DFT results

an isolated pair of neutral Fe and Se atoms, lowest electronic state found, relative to the separate atoms by scalar-relativistic Hartree-Fock (remark: not checked against measurements) => pair potential V(r) at r = 0.25 Å 9209.1 eV, pair potential V(r) at r = 0.3 Å 6031.8 eV, pair potential V(r) at r = 0.35 Å 4106.1 eV, pair potential V(r) at r = 0.4 Å 2775.5 eV, pair potential V(r) at r = 0.45 Å 1939.8 eV, pair potential V(r) at r = 0.5 Å 1404.2 eV
isolated neutral As–W diatomic system, lowest electronic state found, relative to the separated-atom limit by scalar-relativistic LDA (remark: not checked against measurements; lacks spin-orbit coupling, which matters here) => pair potential V(r) at r = 1.6 Å 7.512 eV, pair potential V(r) at r = 1.8 Å -1.146 eV, pair potential V(r) at r = 2 Å -4.352 eV, pair potential V(r) at r = 2.2 Å -5.031 eV
an isolated pair of neutral Ru atoms, lowest electronic state found, relative to the separate atoms by scalar-relativistic LDA (remark: not checked against measurements) => pair potential V(r) at r = 1.3 Å 32.48 eV, pair potential V(r) at r = 1.4 Å 15.60 eV, pair potential V(r) at r = 1.5 Å 5.550 eV, pair potential V(r) at r = 1.6 Å -0.237 eV, pair potential V(r) at r = 1.8 Å -4.921 eV, pair potential V(r) at r = 2 Å -5.521 eV
an isolated pair of neutral Te and Os atoms, lowest electronic state found, relative to the separate atoms by scalar-relativistic r2SCAN (remark: not checked against measurements) => pair potential V(r) at r = 0.9 Å 491.8 eV, pair potential V(r) at r = 1 Å 312.2 eV, pair potential V(r) at r = 1.1 Å 200.8 eV
isolated neutral Cs–Au diatomic system, lowest electronic state found, relative to the separated-atom limit by scalar-relativistic ωB97M-V (remark: not checked against measurements) => pair potential V(r) at r = 0.9 Å 568.6 eV, pair potential V(r) at r = 1 Å 358.0 eV, pair potential V(r) at r = 1.1 Å 227.0 eV, pair potential V(r) at r = 1.2 Å 145.5 eV, pair potential V(r) at r = 1.3 Å 94.22 eV, pair potential V(r) at r = 1.4 Å 61.47 eV
isolated neutral V–Ru diatomic system, lowest electronic state found, relative to the separated-atom limit by scalar-relativistic r2SCAN (remark: not checked against measurements; r2SCAN's free V atom has a configuration that isn't the lowest in CCSD(T)) => pair potential V(r) at r = 0.9 Å 166.5 eV, pair potential V(r) at r = 1 Å 96.06 eV, pair potential V(r) at r = 1.1 Å 54.87 eV, pair potential V(r) at r = 1.2 Å 30.13 eV, pair potential V(r) at r = 1.3 Å 14.89 eV, pair potential V(r) at r = 1.4 Å 5.816 eV
isolated neutral I–Re diatomic system, lowest electronic state found, relative to the separated-atom limit by scalar-relativistic MP2 (remark: not checked against measurements; lacks spin-orbit coupling, which matters here) => pair potential V(r) at r = 2 Å 2.224 eV, pair potential V(r) at r = 2.2 Å -0.718 eV
isolated neutral Br–Ir diatomic system, lowest electronic state found, relative to the separated-atom limit by scalar-relativistic ωB97M-V (remark: not checked against measurements; lacks spin-orbit coupling, which matters here) => pair potential V(r) at r = 1.1 Å 134.5 eV, pair potential V(r) at r = 1.2 Å 83.42 eV, pair potential V(r) at r = 1.3 Å 51.49 eV, pair potential V(r) at r = 1.4 Å 31.23 eV, pair potential V(r) at r = 1.5 Å 18.25 eV, pair potential V(r) at r = 1.6 Å 9.934 eV